## PbTl$_2$Cl$_6$ (P$\bar{3}$m1)
PBEsol results
remark: doubtful
hole effective mass (harmonic mean over directions): 1.662 m_0

## Mg$_3$Ba$_3$SbAs$_2$H$_3$ (R3)
N12 results
hole effective mass (harmonic mean over directions): 0.556 m_0

## AlGa$_4$As$_5$ (Imm2)
PBEsol results
hole effective mass (harmonic mean over directions): 0.104 m_0
modulus of rigidity (Hill average): 42.38 GPa
E$_{VRH}$: 105.8 GPa
Hill-averaged Poisson ratio: 0.248
empirically estimated Vickers hardness: 6.400 GPa

## PbGe$_3$O$_8$ (P2/m)
r2SCAN results
hole effective mass (harmonic mean over directions): 2.180 m_0